Relaxed structures from a DFT study of these cases:
- (tert-butylimido)tris(dimethylamido)tantalum adsorbed on a full inhibitor layer of (dimethylamino)trimethylsilane (bound by SiMe3(NMe2) → SiC5H14N* + ½ H2; 2.0 per nm²) on bare Mo(110)
- the reaction Ta(NtBu)(NMe2)3 → C10H26N4Ta* + H* (by C-H scission; Ta(NtBu)(NMe2)3 = (tert-butylimido)tris(dimethylamido)tantalum) at a full inhibitor layer of (dimethylamino)trimethylsilane (bound by SiMe3(NMe2) → SiC5H14N* + ½ H2; 2.0 per nm²) on bare Mo(110)
- the reaction Ta(NtBu)(NMe2)3 → Ta(NtBu)(NMe2)2* + NMe2* (Ta(NtBu)(NMe2)3 = (tert-butylimido)tris(dimethylamido)tantalum) at a full inhibitor layer of (dimethylamino)trimethylsilane (bound by SiMe3(NMe2) → SiC5H14N* + ½ H2; 2.0 per nm²) on bare Mo(110)
- the reaction [C5H14NSi]* + Ta(NtBu)(NMe2)3 → NMe2* + [C5H14NSi]Ta(NtBu)(NMe2)2* (Ta(NtBu)(NMe2)3 = (tert-butylimido)tris(dimethylamido)tantalum) at a full inhibitor layer of (dimethylamino)trimethylsilane (bound by SiMe3(NMe2) → SiC5H14N* + ½ H2; 2.0 per nm²) on bare Mo(110)
- (tert-butylimido)tris(dimethylamido)tantalum adsorbed on a full inhibitor layer of (dimethylamino)trimethylsilane (bound by SiMe3(NMe2) → SiC5H14N* + ½ H2; 2.0 per nm²), less one molecule per cell, on bare Mo(110)
- the reaction Ta(NtBu)(NMe2)3 → Ta(NtBu)(NMe2)2* + NMe2* (Ta(NtBu)(NMe2)3 = (tert-butylimido)tris(dimethylamido)tantalum) at a full inhibitor layer of (dimethylamino)trimethylsilane (bound by SiMe3(NMe2) → SiC5H14N* + ½ H2; 2.0 per nm²), less one molecule per cell, on bare Mo(110)

They can include metastable forms and reference structures, such as a clean host or a free molecule. Learned potentials proposed many of the starting structures, and made any amorphous part.

A slab (C25H69Mo88N7Si3Ta), relaxed in r2SCAN+rVV10 with the first 44 atoms held:
193
Lattice="12.9631 0 0 -6.1003 11.8623 0 0 0 30" pbc="T T F"
Mo 6.482 0 6
Mo 9.15 0.539 6
Mo 11.819 1.078 6
Mo 1.525 1.618 6
Mo 4.194 2.157 6
Mo 6.863 2.696 6
Mo 9.532 3.235 6
Mo -0.762 3.774 6
Mo 1.906 4.314 6
Mo 4.575 4.853 6
Mo 7.244 5.392 6
Mo -3.05 5.931 6
Mo -0.381 6.47 6
Mo 2.288 7.01 6
Mo 4.957 7.549 6
Mo 7.625 8.088 6
Mo -2.669 8.627 6
Mo 0 9.166 6
Mo 2.669 9.706 6
Mo 5.338 10.245 6
Mo -4.957 10.784 6
Mo -2.288 11.323 6
Mo 0 0 8.223
Mo 2.669 0.539 8.223
Mo 5.338 1.078 8.223
Mo 8.007 1.618 8.223
Mo 10.676 2.157 8.223
Mo 0.381 2.696 8.223
Mo 3.05 3.235 8.223
Mo 5.719 3.774 8.223
Mo 8.388 4.314 8.223
Mo -1.906 4.853 8.223
Mo 0.763 5.392 8.223
Mo 3.431 5.931 8.223
Mo 6.1 6.47 8.223
Mo 8.769 7.01 8.223
Mo -1.525 7.549 8.223
Mo 1.144 8.088 8.223
Mo 3.813 8.627 8.223
Mo 6.482 9.166 8.223
Mo -3.813 9.706 8.223
Mo -1.144 10.245 8.223
Mo 1.525 10.784 8.223
Mo 4.194 11.323 8.223
Mo 9.147 0.544 10.445
Mo 1.921 4.292 10.442
Mo 4.956 7.555 10.447
Mo -2.699 8.639 10.421
Mo -0.012 9.171 10.444
Mo 6.486 0.008 10.455
Mo 11.826 1.094 10.461
Mo 1.529 1.623 10.475
Mo 4.194 2.138 10.463
Mo 6.857 2.703 10.451
Mo 9.548 3.255 10.481
Mo -0.755 3.796 10.468
Mo 4.593 4.869 10.477
Mo 7.25 5.389 10.46
Mo -3.037 5.933 10.478
Mo -0.394 6.448 10.454
Mo 2.304 7.022 10.458
Mo 7.602 8.063 10.471
Mo 2.673 9.714 10.455
Mo 5.337 10.22 10.451
Mo -4.957 10.799 10.461
Mo -2.29 11.322 10.452
Mo -1.111 10.201 12.543
Mo 5.343 1.075 12.591
Mo 8.033 1.589 12.604
Mo 10.774 2.198 12.563
Mo 3.014 3.292 12.625
Mo 5.696 3.752 12.554
Mo 8.396 4.29 12.575
Mo 0.746 5.456 12.572
Mo 3.413 5.979 12.558
Mo 8.752 7.009 12.571
Mo -1.517 7.531 12.595
Mo 1.199 8.177 12.553
Mo 6.455 9.153 12.571
Mo -3.817 9.664 12.576
Mo 1.511 10.778 12.625
Mo 4.179 11.382 12.565
Mo 6.864 11.852 12.587
Mo 2.697 0.46 12.67
Mo 0.472 2.644 12.68
Mo 3.769 8.671 12.742
Mo -1.887 4.871 12.837
Mo 6.137 6.459 12.803
C -0.634 6.186 14.371
C 2.57 11.697 14.392
H -0.733 7.328 14.48
H 3.703 11.833 14.508
H 0.477 6.029 14.577
C 1.656 2.958 14.663
H 2.726 3.332 14.718
H 8.288 0.807 14.8
H 8.464 3.462 14.849
H 5.092 0.302 14.857
H 4.885 4.324 14.891
N 6.091 6.06 14.945
H 10.408 2.132 14.972
N 2.989 0.373 15.077
H 12.469 0.36 15.108
H 1.135 3.796 15.145
H 8.547 5.231 15.085
H 4.436 1.93 15.198
N 10.39 4.228 15.213
H 5.666 8.88 15.188
N 3.569 9.076 15.248
H -2.364 10.264 15.181
H -4.129 10.381 15.238
H 0.254 9.064 15.327
C 4.33 0.869 15.434
C 8.95 4.276 15.43
H -1.005 2.846 15.464
H 3.939 7.028 15.515
H 2.235 7.459 15.541
H 5.111 10.512 15.45
C 10.882 2.91 15.601
C 5.509 4.924 15.579
H -3.304 7.408 15.628
H 7.277 7.667 15.598
C -3.201 10.851 15.578
Si 1.701 1.452 15.738
C 4.911 9.475 15.709
Si 2.384 10.371 15.69
Si -1.609 5.601 15.814
C 6.7 6.803 15.939
C 3.227 7.78 15.862
C 0.126 0.48 16.007
H 6.27 4.26 16.034
C 0.711 9.652 16.124
H 0.031 10.483 16.338
H 4.794 5.248 16.394
C -2.726 6.956 16.442
H -5.75 11.351 16.406
H 4.554 0.704 16.5
H 8.676 4.115 16.487
H 10.627 2.668 16.647
H 7.44 6.188 16.57
H 5.919 7.248 16.684
H -3.157 10.819 16.679
H -0.481 0.998 16.757
H 5.019 9.347 16.799
H -2.101 7.746 16.873
H 0.208 4.32 17.004
H 3.26 7.836 16.964
H 0.792 9.047 17.035
H 9.557 6.602 17.222
C -0.564 5.043 17.273
C 2.951 11.109 17.34
H 3.889 11.662 17.258
C 2.233 1.856 17.511
H 3.202 2.356 17.559
H 6.996 2.418 17.599
H -0.063 5.922 17.691
H -4.27 8.828 17.743
H 2.183 11.809 17.686
H 5.408 3.134 17.892
H 1.497 2.516 17.981
H 3.648 4.4 17.955
H 2.296 0.952 18.127
H -1.179 4.604 18.065
H 3.071 10.351 18.122
H 2.468 5.69 18.159
H 7.185 9.662 18.161
C 6.39 2.96 18.342
Ta 6.184 5.943 18.27
C 3.297 5.162 18.65
C 8.131 9.287 18.558
N 7.028 4.205 18.734
H 8.971 3.387 18.788
H -4.258 10.134 18.942
N 4.355 6.089 19.02
N 7.108 7.177 19.123
H 6.241 2.303 19.208
C 8.279 3.959 19.425
H -3.188 7.255 19.441
H 2.897 4.644 19.531
H 3.037 7.668 19.477
H 8.754 4.9 19.694
C 7.869 8.269 19.674
C 3.845 7.087 19.943
C -3.768 7.738 20.229
H 4.637 7.767 20.243
H 8.116 3.371 20.338
H 6.154 9.38 20.405
H -3.174 8.558 20.639
H 3.429 6.609 20.84
C 7.069 8.935 20.799
H 9.011 7.014 21.025
H 7.661 9.727 21.261
H 6.805 8.205 21.566

A slab (C25H69Mo88N7Si3Ta), relaxed in r2SCAN+rVV10 with the first 44 atoms held:
193
Lattice="12.9631 0 0 -6.1003 11.8623 0 0 0 30" pbc="T T F"
Mo 6.482 0 6
Mo 9.15 0.539 6
Mo 11.819 1.078 6
Mo 1.525 1.618 6
Mo 4.194 2.157 6
Mo 6.863 2.696 6
Mo 9.532 3.235 6
Mo -0.762 3.774 6
Mo 1.906 4.314 6
Mo 4.575 4.853 6
Mo 7.244 5.392 6
Mo -3.05 5.931 6
Mo -0.381 6.47 6
Mo 2.288 7.01 6
Mo 4.957 7.549 6
Mo 7.625 8.088 6
Mo -2.669 8.627 6
Mo 0 9.166 6
Mo 2.669 9.706 6
Mo 5.338 10.245 6
Mo -4.957 10.784 6
Mo -2.288 11.323 6
Mo 0 0 8.223
Mo 2.669 0.539 8.223
Mo 5.338 1.078 8.223
Mo 8.007 1.618 8.223
Mo 10.676 2.157 8.223
Mo 0.381 2.696 8.223
Mo 3.05 3.235 8.223
Mo 5.719 3.774 8.223
Mo 8.388 4.314 8.223
Mo -1.906 4.853 8.223
Mo 0.763 5.392 8.223
Mo 3.431 5.931 8.223
Mo 6.1 6.47 8.223
Mo 8.769 7.01 8.223
Mo -1.525 7.549 8.223
Mo 1.144 8.088 8.223
Mo 3.813 8.627 8.223
Mo 6.482 9.166 8.223
Mo -3.813 9.706 8.223
Mo -1.144 10.245 8.223
Mo 1.525 10.784 8.223
Mo 4.194 11.323 8.223
Mo 6.485 0.013 10.449
Mo -0.763 3.76 10.407
Mo 7.602 8.098 10.44
Mo -0.009 9.173 10.443
Mo 5.336 10.227 10.449
Mo 9.149 0.541 10.454
Mo 11.823 1.079 10.455
Mo 1.534 1.619 10.459
Mo 4.174 2.135 10.495
Mo 6.873 2.719 10.471
Mo 9.527 3.238 10.471
Mo 1.904 4.312 10.468
Mo 4.584 4.856 10.456
Mo 7.246 5.401 10.476
Mo 9.892 5.918 10.465
Mo -0.39 6.455 10.464
Mo 2.305 7.03 10.464
Mo 4.961 7.544 10.457
Mo -2.684 8.604 10.461
Mo 2.675 9.711 10.463
Mo -4.932 10.802 10.484
Mo -2.287 11.314 10.457
Mo -1.143 10.226 12.535
Mo 5.357 1.082 12.584
Mo 8.046 1.596 12.614
Mo 10.737 2.201 12.587
Mo 0.385 2.67 12.605
Mo 3.09 3.271 12.612
Mo 5.725 3.788 12.595
Mo -1.913 4.85 12.578
Mo 0.759 5.4 12.57
Mo 3.457 5.957 12.613
Mo 6.122 6.46 12.602
Mo 8.806 6.951 12.628
Mo -1.522 7.593 12.62
Mo 1.143 8.116 12.6
Mo 6.49 9.151 12.572
Mo -3.828 9.689 12.573
Mo 1.509 10.742 12.613
Mo 4.182 11.389 12.577
Mo 6.833 11.832 12.594
Mo 3.811 8.671 12.741
Mo 2.684 0.525 12.849
Mo 8.343 4.22 12.8
H 1.824 6.542 13.678
C -2.644 6.411 14.34
C 1.893 2.332 14.39
C 2.553 11.627 14.389
H 9.764 0.027 14.509
H -1.976 5.482 14.509
H 0.89 2.842 14.593
H 2.635 3.147 14.659
H 8.178 0.673 14.827
H -1.983 7.205 14.784
H -0.757 11.821 14.959
H 5.908 8.968 15.127
N 3.248 0.001 15.242
N 8.53 4.275 15.239
N 3.797 9.071 15.168
H 4.667 1.576 15.274
H 6.778 6.945 15.348
H 0.544 8.69 15.323
H -2.165 9.87 15.267
H 5.25 10.599 15.275
H 7.099 11.344 15.269
H 9.236 2.291 15.391
H 10.508 3.503 15.409
H -3.917 10.051 15.408
C 4.592 0.517 15.545
H 6.446 4.618 15.466
H 3.155 4.781 15.458
H 0.971 5.744 15.533
H 2.646 7.34 15.527
H 6.944 2.93 15.575
Si 9.064 5.954 15.645
H 4.39 7.094 15.561
C 5.117 9.569 15.594
Si 2.51 10.254 15.656
C -2.959 10.48 15.715
Si 1.986 1.123 15.793
C 9.498 3.283 15.762
C 3.588 7.78 15.842
C 7.221 3.952 15.85
C 0.403 0.2 16.078
H -0.449 0.887 16.082
C 7.594 7.02 16.068
H 7.901 8.069 16.087
C 0.944 9.336 16.11
H 0.165 10.068 16.349
H 0.49 4.277 16.404
C 3.216 4.919 16.535
C 0.873 5.297 16.533
H 4.836 0.407 16.613
H 5.237 9.504 16.686
H -2.869 10.42 16.813
H 9.486 3.263 16.861
H 7.269 4.024 16.948
H 3.586 7.891 16.939
H 4.179 4.895 17.028
H 1.133 8.738 17.009
H -5.684 11.516 17.027
H 0.134 5.888 17.083
H 7.227 6.752 17.066
H -2.05 5.293 17.225
N 2.153 5.294 17.24
H 3.922 11.687 17.169
C -2.971 5.877 17.289
C 3.059 11.028 17.291
H 3.427 2.407 17.417
C 2.496 1.839 17.452
H -2.702 6.9 17.571
H 2.236 11.634 17.684
H 1.727 2.514 17.839
H 9.379 5.465 18.097
H 3.306 10.283 18.052
H 2.612 1.026 18.179
H 5.451 7.587 18.513
H 5.882 5.101 18.559
H -0.746 8.243 18.631
H -0.473 4.344 18.979
H -0.805 6.545 19.116
Ta 2.024 5.819 19.228
H 1.225 9.607 19.316
C -0.418 7.528 19.4
H -0.028 2.729 19.528
N 1.027 7.519 19.528
C 5.913 5.117 19.65
C 5.551 7.593 19.6
C -0.068 3.785 19.83
N 3.687 6.058 19.786
H 6.603 7.757 19.851
H 5.541 4.158 20.017
H 6.954 5.234 19.962
H 4.969 8.429 19.994
C 1.516 8.799 20.001
H 2.602 8.785 20.076
N 1.247 4.271 20.21
C 5.051 6.267 20.185
H -0.901 7.804 20.348
H -0.788 3.872 20.655
H 1.935 2.423 20.951
H 1.099 9.04 20.989
C 1.822 3.469 21.27
H 2.802 3.855 21.542
C 5.129 6.308 21.715
H 6.154 6.49 22.044
H 4.792 5.36 22.138
H 4.49 7.103 22.102
H 1.182 3.473 22.163

A slab (C25H69Mo88N7Si3Ta), relaxed in r2SCAN+rVV10 with the first 44 atoms held:
193
Lattice="12.9631 0 0 -6.1003 11.8623 0 0 0 30" pbc="T T F"
Mo 6.482 0 6
Mo 9.15 0.539 6
Mo 11.819 1.078 6
Mo 1.525 1.618 6
Mo 4.194 2.157 6
Mo 6.863 2.696 6
Mo 9.532 3.235 6
Mo -0.762 3.774 6
Mo 1.906 4.314 6
Mo 4.575 4.853 6
Mo 7.244 5.392 6
Mo -3.05 5.931 6
Mo -0.381 6.47 6
Mo 2.288 7.01 6
Mo 4.957 7.549 6
Mo 7.625 8.088 6
Mo -2.669 8.627 6
Mo 0 9.166 6
Mo 2.669 9.706 6
Mo 5.338 10.245 6
Mo -4.957 10.784 6
Mo -2.288 11.323 6
Mo 0 0 8.223
Mo 2.669 0.539 8.223
Mo 5.338 1.078 8.223
Mo 8.007 1.618 8.223
Mo 10.676 2.157 8.223
Mo 0.381 2.696 8.223
Mo 3.05 3.235 8.223
Mo 5.719 3.774 8.223
Mo 8.388 4.314 8.223
Mo -1.906 4.853 8.223
Mo 0.763 5.392 8.223
Mo 3.431 5.931 8.223
Mo 6.1 6.47 8.223
Mo 8.769 7.01 8.223
Mo -1.525 7.549 8.223
Mo 1.144 8.088 8.223
Mo 3.813 8.627 8.223
Mo 6.482 9.166 8.223
Mo -3.813 9.706 8.223
Mo -1.144 10.245 8.223
Mo 1.525 10.784 8.223
Mo 4.194 11.323 8.223
Mo 6.485 0.01 10.444
Mo 9.146 0.54 10.448
Mo -0.758 3.765 10.413
Mo 7.601 8.095 10.436
Mo 5.334 10.221 10.441
Mo 11.823 1.08 10.452
Mo 1.539 1.62 10.462
Mo 4.17 2.134 10.489
Mo 6.871 2.716 10.467
Mo 9.531 3.236 10.469
Mo 1.903 4.313 10.461
Mo 4.58 4.857 10.452
Mo 7.246 5.396 10.473
Mo 9.893 5.92 10.466
Mo -0.391 6.462 10.468
Mo 2.306 7.032 10.465
Mo 4.958 7.54 10.451
Mo -2.69 8.608 10.468
Mo -0.008 9.171 10.451
Mo 2.677 9.711 10.457
Mo -4.933 10.801 10.477
Mo -2.288 11.315 10.459
Mo 5.331 1.086 12.582
Mo 8.032 1.59 12.611
Mo 10.732 2.197 12.583
Mo 0.387 2.67 12.607
Mo 3.091 3.283 12.612
Mo 5.726 3.767 12.597
Mo -1.93 4.838 12.575
Mo 0.769 5.407 12.578
Mo 3.455 5.951 12.595
Mo 6.134 6.447 12.594
Mo 8.817 6.925 12.628
Mo 1.155 8.13 12.594
Mo 6.477 9.142 12.554
Mo -3.831 9.682 12.563
Mo -1.147 10.262 12.554
Mo 1.51 10.752 12.621
Mo 4.185 11.377 12.562
Mo 6.817 11.847 12.567
Mo -1.529 7.597 12.658
Mo 3.783 8.633 12.739
Mo 8.345 4.203 12.797
Mo 2.661 0.554 12.867
H 0.112 6.987 13.712
C 1.947 2.347 14.392
C -2.67 6.386 14.356
C 2.597 11.632 14.388
H 9.806 0.07 14.471
H -1.983 5.467 14.511
H 0.922 2.841 14.553
H 2.649 3.183 14.679
H 8.213 0.664 14.838
H -2.03 7.186 14.816
H 5.97 8.85 15.037
H -3.426 9.462 14.967
N 3.877 9.067 15.136
H -1.398 10.658 15.118
N 8.549 4.208 15.24
H 5.416 10.527 15.183
N -3.304 11.553 15.226
H -4.987 10.278 15.26
H 4.733 0.539 15.426
H 12.52 0.541 15.442
H 9.299 2.238 15.357
H 10.546 3.477 15.391
H 1.527 5.445 15.358
H 6.753 6.821 15.364
H 0.562 8.854 15.367
H 6.461 4.506 15.467
H 4.424 7.076 15.536
H 2.687 7.364 15.506
C 5.232 9.508 15.52
C -3.933 10.268 15.534
H 6.99 2.83 15.582
H 3.704 4.557 15.573
C 9.541 3.23 15.743
Si 9.058 5.889 15.661
Si 2.629 10.276 15.667
C -1.9 11.475 15.654
Si 1.948 1.149 15.803
C 3.642 7.783 15.819
C 7.249 3.857 15.854
C 7.559 6.906 16.094
H 7.83 7.962 16.157
C 1.059 9.4 16.171
C 0.193 0.76 16.307
H 0.946 4.136 16.406
C 1.336 5.159 16.409
H 0.36 10.155 16.543
C 3.682 4.846 16.622
H 5.383 9.441 16.608
H -3.83 10.012 16.602
H -1.829 11.268 16.734
H -0.226 1.651 16.788
H 9.534 3.19 16.841
H 0.566 5.835 16.797
H 3.657 7.9 16.916
H 7.292 3.937 16.952
H 1.279 8.712 16.994
H -5.971 11.797 17.021
H 7.189 6.595 17.078
H 4.147 11.669 17.11
H 3.848 2.086 17.162
H 4.603 4.913 17.186
H -2.002 5.293 17.196
N 2.559 5.259 17.203
C 2.827 1.746 17.349
C -2.958 5.813 17.295
C 3.267 11.042 17.271
H -2.749 6.839 17.616
H 2.483 11.677 17.695
H 2.289 2.583 17.801
H 3.518 10.29 18.025
H 2.863 0.94 18.09
H 9.432 5.332 18.094
H 5.67 7.664 18.446
H -0.611 8.086 18.351
H -0.049 4.174 18.778
H -0.555 6.392 18.843
H 6.198 5.218 18.911
C -0.269 7.404 19.143
Ta 2.281 5.88 19.153
H 1.212 9.615 19.16
N 1.163 7.515 19.353
H 0.449 2.644 19.496
C 5.688 7.837 19.523
C 0.311 3.714 19.705
H 5.04 8.688 19.743
N 3.885 6.252 19.803
H 6.709 8.094 19.819
C 1.522 8.826 19.859
C 6.151 5.417 19.984
H 2.599 8.893 19.999
H -0.828 7.64 20.059
N 1.55 4.323 20.155
H 7.16 5.642 20.338
C 5.201 6.587 20.267
H -0.488 3.81 20.454
H 5.797 4.513 20.482
H 1.029 9.026 20.821
H 2.282 2.6 21.124
C 2.073 3.659 21.331
H 2.997 4.138 21.651
C 5.153 6.865 21.773
H 4.457 7.679 21.983
H 6.141 7.144 22.147
H 1.354 3.696 22.161
H 4.816 5.979 22.313

A slab (C15H42Mo88N3Si3), relaxed in r2SCAN+rVV10 with the first 44 atoms held:
151
Lattice="12.9631 0 0 -6.1003 11.8623 0 0 0 25" pbc="T T F"
Mo 6.482 0 6
Mo 9.15 0.539 6
Mo 11.819 1.078 6
Mo 1.525 1.618 6
Mo 4.194 2.157 6
Mo 6.863 2.696 6
Mo 9.532 3.235 6
Mo -0.762 3.774 6
Mo 1.906 4.314 6
Mo 4.575 4.853 6
Mo 7.244 5.392 6
Mo -3.05 5.931 6
Mo -0.381 6.47 6
Mo 2.288 7.01 6
Mo 4.957 7.549 6
Mo 7.625 8.088 6
Mo -2.669 8.627 6
Mo 0 9.166 6
Mo 2.669 9.706 6
Mo 5.338 10.245 6
Mo -4.957 10.784 6
Mo -2.288 11.323 6
Mo 0 0 8.223
Mo 2.669 0.539 8.223
Mo 5.338 1.078 8.223
Mo 8.007 1.618 8.223
Mo 10.676 2.157 8.223
Mo 0.381 2.696 8.223
Mo 3.05 3.235 8.223
Mo 5.719 3.774 8.223
Mo 8.388 4.314 8.223
Mo -1.906 4.853 8.223
Mo 0.763 5.392 8.223
Mo 3.431 5.931 8.223
Mo 6.1 6.47 8.223
Mo 8.769 7.01 8.223
Mo -1.525 7.549 8.223
Mo 1.144 8.088 8.223
Mo 3.813 8.627 8.223
Mo 6.482 9.166 8.223
Mo -3.813 9.706 8.223
Mo -1.144 10.245 8.223
Mo 1.525 10.784 8.223
Mo 4.194 11.323 8.223
Mo 6.478 0.008 10.445
Mo -0.76 3.762 10.411
Mo 4.582 4.856 10.449
Mo 7.603 8.098 10.442
Mo -0.009 9.176 10.449
Mo 9.145 0.531 10.459
Mo 11.817 1.074 10.457
Mo 1.534 1.621 10.466
Mo 4.172 2.138 10.492
Mo 6.877 2.713 10.473
Mo 9.533 3.236 10.469
Mo 1.904 4.317 10.463
Mo 7.248 5.398 10.476
Mo 9.893 5.921 10.469
Mo -0.387 6.463 10.461
Mo 2.301 7.03 10.456
Mo 4.961 7.541 10.451
Mo -2.688 8.613 10.47
Mo 2.673 9.709 10.462
Mo 5.332 10.222 10.455
Mo -4.936 10.803 10.486
Mo -2.291 11.321 10.464
Mo 5.347 1.085 12.58
Mo 8.035 1.603 12.592
Mo 10.714 2.185 12.581
Mo 0.369 2.67 12.597
Mo 3.092 3.292 12.618
Mo 5.731 3.774 12.602
Mo -1.907 4.856 12.568
Mo 0.781 5.429 12.552
Mo 3.438 5.928 12.591
Mo 6.137 6.441 12.585
Mo 8.814 6.944 12.637
Mo -1.509 7.605 12.625
Mo 1.13 8.107 12.582
Mo 6.48 9.141 12.57
Mo -3.827 9.693 12.577
Mo -1.145 10.255 12.554
Mo 1.523 10.742 12.635
Mo 4.174 11.366 12.595
Mo 6.819 11.841 12.585
Mo 3.794 8.602 12.718
Mo 8.357 4.22 12.795
Mo 2.66 0.557 12.861
C -2.613 6.403 14.328
C 1.895 2.438 14.38
H -1.91 5.491 14.477
C 2.615 11.405 14.495
H 0.876 2.938 14.554
H 3.714 11.706 14.59
H 2.593 3.282 14.676
H -1.959 7.202 14.775
H 8.226 0.413 14.971
H 5.958 8.664 15.02
N 3.85 8.785 15.126
H -3.023 9.64 15.075
H -1.151 11.127 15.107
N 8.602 4.232 15.229
N -3.169 11.735 15.236
H 9.271 2.229 15.291
H 10.569 3.42 15.336
H 0.626 8.41 15.253
H -4.674 10.259 15.332
H 5.332 10.299 15.279
H 12.638 0.23 15.381
H 4.726 0.998 15.367
H 4.435 6.774 15.398
H 2.689 7.034 15.417
H 6.523 4.587 15.495
H 6.897 6.842 15.455
C 5.188 9.252 15.542
C 4.341 0.009 15.636
H 7.011 2.896 15.577
C -3.627 10.393 15.61
C 9.56 3.203 15.696
Si 9.182 5.886 15.687
C 3.643 7.451 15.736
Si 2.587 9.967 15.686
Si 1.922 1.237 15.785
C 7.299 3.913 15.859
H 8.019 8.001 16.145
C 0.999 9.054 16.056
C 0.212 0.649 16.239
C 7.726 6.948 16.154
H 0.213 9.785 16.264
H -0.37 1.509 16.585
H 5.34 9.118 16.622
H -3.509 10.209 16.69
H -1.638 11.721 16.72
H 9.568 3.141 16.792
H 3.676 7.51 16.835
H 7.362 3.975 16.956
H 1.136 8.447 16.957
H -5.869 11.771 17.043
H 3.66 2.466 17.096
H -1.82 5.212 17.112
H 7.384 6.695 17.163
C 2.69 2.012 17.308
C -2.756 5.755 17.259
H 4.029 11.254 17.298
C 3.138 10.626 17.366
H -2.497 6.769 17.581
H 2.03 2.803 17.673
H 2.332 11.245 17.773
H 2.82 1.292 18.121
H 9.663 5.284 18.082
H 3.333 9.833 18.093
